{"formula": "As2Te2Se", "sg": "#166", "xc": "optB86b-vdW", "magnetic moment per atom [μB/atom]": 0.00}
{"formula": "Cs2K4Zn2O5", "sg": "C2/m", "xc": "r2SCAN", "magnetic moment per atom [μB/atom]": 0.00}
{"formula": "LaRu2GeN", "sg": "Cmcm", "xc": "r2SCAN", "magnetic moment per atom [μB/atom]": 0.00}
{"formula": "Cd2HgMgS4", "sg": "#121", "xc": "r2SCAN+rVV10", "magnetic moment per atom [μB/atom]": 0.00}
{"formula": "RuRh7Mn6La2O24", "sg": "#148", "xc": "HSE06", "remark": "the magnetic order is undecided", "magnetic moment per atom [μB/atom]": 0.03}
{"formula": "VCu2O5", "sg": "#14", "xc": "r2SCAN+U+rVV10", "magnetic moment per atom [μB/atom]": 0.00}
{"formula": "Ti2GeSi3", "sg": "#59", "xc": "revTPSS", "magnetic moment per atom [μB/atom]": 0.00}
{"formula": "Mn2EuO5", "sg": "#55", "xc": "r2SCAN", "remark": "the magnetic order is undecided", "magnetic moment per atom [μB/atom]": 0.88}